HISS+SOC predicts that a thin (112̄0)-oriented layer of CdBaOS (around 8 Å in thickness, indices relative to the ordered structure's axes) has a theoretical Eg of 3.7 eV. PBEsol+DMFT predicts that the (101̄0) face of Ga₃FeMg₂ [P6₃/mmc] (t_film = 9.0 Å) has a largest lasting magnetic moment of any d shell in the paramagnetic regime of 1.026 μ_B, a maximum short-time (τ = 0) d-shell moment of 1.964 μ_B and an effective mass enhancement of 1.937.